With DFT-r2SCAN, we obtain for the (100) surface of Ag2ZnSiO4 (space group I-4) (4.9 Å film) a surface energy γ of 0.8 J m⁻².

With vdW-DF-C09, we obtain for the (110) surface plane of Rb2PdF3Br (space group #38) (7.2 Å thick layer) (remark: doubtful: it includes the strain energy of another functional's geometry) a surface energy γ of 0.4 J m⁻².

With r2SCAN+rVV10, we obtain for the (010) surface plane of MgCdZnTe3 (space group #44) (8.9 Å thick layer) a surface energy γ of 0.4 J m⁻².

Calculations on the (010) surface plane of ZnBi2F8 (space group #12) (7.3 Å thick layer) with PET-MAD-S 1.6 (machine-learned potential) yield a surface energy γ of 0.5 J m⁻².